Compound	Symmetry	Case	Functional	Result
Ba3Al4O9	P-1	Cr on Al's site, site 2i at 0.26 0.72 0.43	r2SCAN with HSE06 band edges	no. of unpaired electrons for defect charge +3 0.00; no. of unpaired electrons for defect charge +2 1; no. of unpaired electrons for defect charge +1 2; no. of unpaired electrons for defect charge 0 3; no. of unpaired electrons for defect charge -1 4; no. of unpaired electrons for defect charge -2 5
triclinic Sc2V2O7(100)	P-1	top layer O, then O and Sc, from the bulk band edges	r2SCAN+U	electron affinity (EA) 3.65 eV
triclinic NaP15	P-1	Si-on-P substitution (Si_P), atomic position 2i: 0.34, 0.69, 0.93	HSE06 hybrid DFT	ε(+1/0) − Ev 0.57 eV; Ec − ε(+1/0) 1.47 eV; ε(0/-1) − Ev 0.94 eV; Ec − ε(0/-1) 1.10 eV
monoclinic ZnInGeAs3	Cm	Sb-on-Ge substitution (Sb_Ge), in the growth regime where the defect forms most readily	r2SCAN+rVV10 with HSE06 band edges	formation energy with the Fermi level at midgap 0.42 eV
YIrO4	P21/c	(10-1) surface, ending in 2 O over O, from the bulk band edges	r2SCAN meta-GGA	E_vac − E_VBM 5.96 eV
2H-molybdenum disulphide	-	I-on-S substitution (I_S), in the growth regime where the defect forms most readily	r2SCAN+rVV10 with HSE06 band edges	ΔEf(q = +1) with the Fermi energy at the VBM 1.12 eV; ΔEf(q = 0) with the Fermi energy at the VBM 2.16 eV; ΔEf(q = -1) with the Fermi energy at the VBM 3.51 eV
monoclinic NH4Y(C2O4)(SO4)·H2O	P2_1/c	electron self-trapping	r2SCAN+rVV10	polaron stabilization energy 1.19 eV; trap level below the conduction band edge 2.55 eV; distortion energy E_dist 1.36 eV; hopping barrier 0.42 eV
trigonal Na14Mg2Te9	P-3	N-on-Te substitution (N_Te), Wyckoff position 6g (0.05, 0.69, 0.66), chemical potential limit giving the lowest defect formation energy	r2SCAN+rVV10 with HSE06 band edges	formation energy with the Fermi level at midgap 4.32 eV